DFT results

Cl/Cu(111) at a coverage of 4.6 atoms/nm², recoil ejection of CuCl from the surface, kick along the outward normal to the group CuCl as a whole with ligands that it shared with its neighbours, which has 9 Cu-Cu and 2 Cl-Cu bonds to the surface and whose Cu lies 1.82 Å below the highest atom, 0.66 nm² cell at 0 K, one trajectory after a recoil of 5.135 eV by r²SCAN molecular dynamics -> largest force drawing CuCl back toward the surface 1.75 eV/Å, Δz of CuCl at F_max 1.1 angstrom, CuCl exit angle relative to the normal as it clears the surface 0 °, translational kinetic energy of CuCl parallel to the surface at the moment of escape 0.00 eV, kinetic part of the CuCl rovibrational energy at escape 0.09 eV, total kinetic energy of the slab atoms at the moment the CuCl comes clear 0.14 eV